Computed values

Calculations on rhombohedral lithium magnesium platinum silicide (Li2MgPt2Si2) (#166) with DFT-r2SCAN yield a lightness (L*) of 81, an a* value of 4, a CIE b* of 7 and a chroma C* of 8.

With r²SCAN+rVV10, we obtain for rhombohedral rubidium potassium hydride (Rb5K3H8) (#166) a minimum potassium–hydrogen bond distance d_min of 2.86 angstrom and a minimum rubidium–hydrogen bond distance d_min of 2.91 angstrom.

Calculations on orthorhombic rubidium lithium phosphide (RbLi2P) (#59) with DFT-r2SCAN yield a main component Vzz of the EFG tensor at Rb of -4.17 ×10²¹ V/m², an asymmetry parameter of the electric field gradient at Rb of 0.20, a magnitude of CQ(Rb) of 13.4 MHz, a highest zero-field quadrupole resonance frequency of the Rb nuclei of 6.77 MHz, a main component Vzz of the EFG tensor at Li of 0.34 ×10²¹ V/m² and an asymmetry parameter of the electric field gradient at Li of 0.01.

With r²SCAN+U, we obtain for monoclinic calcium manganese oxide (CaMn3O5) (#11) a ΔHf of -2.33 eV atom⁻¹.